Calculated properties

| formula | theory | remark | formation energy [eV] |
|---|---|---|---|
| Y-adjacent fourfold vacancy in the HfO2 lattice at a Δμ(O) of −4.1 eV | VASP (PBEsol, Makov-Payne) | Fermi level 2 eV below the conduction edge | 2.20 |
| fourfold-coordinated F adjacent to Ge and Sr in ZrO2 at Δμ(O) = −1.7 eV | Our DFT code (r2SCAN, Freysoldt) | Fermi level 2 eV below the conduction edge | 1.42 |